DFT results

Calculations on a surface Ti atom (bonded to 8 Si, and to C of the adsorbate; level with the adsorbate-free surface's top heavy atom) beside reacted SiMe3Cl (split into C3H9Si (on Si and Ti) and Cl (on Ti)) on bare C54-phase TiSi2(001) (θ = 0.64 nm⁻²) with r2SCAN ΔSCF on r2SCAN+rVV10 geometries (remark: its lab check passed, but had no case like this; the thin slab distorts; the surface is metastable, as it has a lower form; other products may be lower) yield a ΔEB(Ti 2p3/2) relative to the substrate line of 0.59 eV, an initial-state Ti 2p3/2 chemical shift referenced to the substrate signal of 1.00 eV and a Ti 2p3/2 core-level shift from the substrate line (final-state part only) of -0.41 eV.
Calculations on a surface Ti atom (bonded to 5 N, and to 2 C of the adsorbate; 0.1 Å below the adsorbate-free surface's top heavy atom; one of 2 alike) beside intact adsorbed pyridine on clean TiN(100) surface (θ = 0.86 nm⁻²) with r2SCAN ΔSCF on r2SCAN+rVV10 geometries (remark: its lab check passed, but had no case like this) yield a ΔEB(Ti 2p3/2) relative to the substrate line of 0.13 eV, an initial-state Ti 2p3/2 chemical shift referenced to the substrate signal of 0.21 eV and a Ti 2p3/2 core-level shift from the substrate line (final-state part only) of -0.08 eV.